Computed values

Crystal	Space group	Method	Result
SrTaS3	Pnma	DFT-r2SCAN	largest atomic magnetic moment 0.30 Bohr magnetons; saturation magnetization 0.00 T; spin polarization ratio at the Fermi energy (absolute value) 0.00 %; energy gain of the FM state over the most stable alternative spin configuration -5 meV per magnetic atom
Mg4Se3S	P6_3/mmc	DFT-HSE06	minimum vertical separation between the two lowest conduction bands near the CBM (HSE06, up to 5 eV) 0.02 eV; limited density-of-states mass m_d for electrons with the HSE06 hybrid functional 0.42 m0